Compound  Functional  Remark  Result
Cu(111)/Mo2N(101)  r²SCAN+rVV10  -  interface separation energy 2.74 J m-2; interfacial work of adhesion (bounded above by 2γ of the metal) 2.74 J m-2; wetting angle 61 deg; interface spacing 1.77 Å
CuPd(110)/PdCoO2(01−11)  r²SCAN+rVV10  -  interface separation energy 2.25 J m-2; interfacial work of adhesion (bounded above by 2γ of the metal) 2.25 J m-2; wetting angle 81 deg; interface spacing 1.44 Å
CuPd(110)/MoO3(100)  r²SCAN+rVV10  this method failed a lab check: a work of adhesion's change between two substrates  interface separation energy 0.82 J m-2; interfacial work of adhesion (bounded above by 2γ of the metal) 0.82 J m-2; wetting angle 125 deg
NiAs(10-10) [P63/mmc] deposited on BiOCl(001) [P4/nmm]  r²SCAN+rVV10  this method failed a lab check: work of separation  work of separation per unit area 0.27 J m-2
R-3m LaCuO2(01-12) on I4/mmm Sr2TiO4(001)  r²SCAN+rVV10  -  work of separation per unit area 1.10 J m-2; minimum interfacial distance 2.43 Å; interface dipole (ID) 1.25 eV
Rh2P(110) [Fm-3m] deposited on CaZrO3(100) [Pnma]  r²SCAN+rVV10  this method failed a lab check: work of separation  work of separation per unit area 1.37 J m-2
ScF3(110) [Pm-3m] deposited on ZnSe(110) [F-43m]  r²SCAN+rVV10  -  work of separation per unit area 0.82 J m-2; minimum interfacial distance 2.03 Å; interface dipole (ID) 1.37 eV
Hf5Si3(10-10) [P63/mcm] deposited on HfSiO4(101) [I41/amd]  r²SCAN+rVV10  this method failed a lab check: work of separation  work of separation per unit area 2.26 J m-2
TiN(001) on TaB(101) (CrB structure)  r²SCAN+rVV10  -  interface separation energy 2.11 J m-2; interfacial work of adhesion (bounded above by 2γ of the metal) 2.11 J m-2; wetting angle 79 deg; interface spacing 2.06 Å
Cu2WS4(001) [I-42m] deposited on TbN(100) [Fm-3m]  r²SCAN+rVV10  -  work of separation per unit area 0.50 J m-2; minimum interfacial distance 3.08 Å; interface dipole (ID) 0.84 eV
GeTe(11-20) [R3m] deposited on ScTaO4(110) [P2/c]  r²SCAN+rVV10  -  work of separation per unit area 0.48 J m-2; minimum interfacial distance 1.87 Å; interface dipole (ID) 0.71 eV
Sc5Si3(0001) [P63/mcm] deposited on Sb(0001) [R-3m]  r²SCAN+rVV10  -  work of separation per unit area 2.13 J m-2; minimum interfacial distance 2.75 Å; contact potential difference -1.70 eV
YP(100) [Fm-3m] deposited on Ni3Se2(10-11) [R32]  r²SCAN+rVV10  -  work of separation per unit area 0.97 J m-2; minimum interfacial distance 2.22 Å; contact potential difference -0.61 eV
Im-3m Fe(100) on Fm-3m SrTe(100)  r²SCAN+rVV10  this method failed a lab check: work of separation  work of separation per unit area 0.92 J m-2
R-3 ZnGeO3(0001) on F-43m CuI(111)A  r²SCAN+rVV10  -  work of separation per unit area 0.62 J m-2; minimum interfacial distance 2.13 Å; interface dipole (ID) -0.56 eV
P21/m TaS3(10-1) on R-3m CdCl2(0001)  r²SCAN+rVV10  this method failed a lab check: work of separation  work of separation per unit area 0.20 J m-2
P21/c As2Se3(010) on R-3c Ba3W2O9(01-12)  r²SCAN+rVV10  -  work of separation per unit area 0.35 J m-2; minimum interfacial distance 2.74 Å; interface dipole (ID) -0.16 eV
MoP(0001) [P-6m2] deposited on Fe2O3(0001) [R-3c]  r²SCAN+rVV10  this method failed a lab check: work of separation  work of separation per unit area 3.34 J m-2
NbRuSb(110) [F-43m] deposited on MgRh2O4(110) [Fd-3m]  r²SCAN+rVV10  -  work of separation per unit area 3.23 J m-2; minimum interfacial distance 1.97 Å; interface dipole (ID) -0.29 eV
ScAl3(100) [Pm-3m] deposited on BaSrTi2O6(110) [I4mm] [perovskite (100)]  r²SCAN+rVV10  this method failed a lab check: work of separation  work of separation per unit area 2.53 J m-2
Ca2Nb2O7(110) [Fd-3m] deposited on CuGaS2(110) [I-42d]  r²SCAN+rVV10  -  work of separation per unit area 0.70 J m-2; minimum interfacial distance 1.89 Å; interface dipole (ID) -1.01 eV
PrMg(100) [Pm-3m] deposited on BaSrTi2O6(110) [I4mm] [perovskite (100)]  r²SCAN+rVV10  this method failed a lab check: work of separation  work of separation per unit area 3.42 J m-2
Rh(100) [Fm-3m] deposited on 4H SiC(10-10)  r²SCAN+rVV10  this method failed a lab check: work of separation  work of separation per unit area 3.99 J m-2
I4/mmm NbPd3(112) on P6422 TaSi2(0001)  r²SCAN+rVV10  -  work of separation per unit area 4.38 J m-2; minimum interfacial distance 2.47 Å; contact potential difference 0.67 eV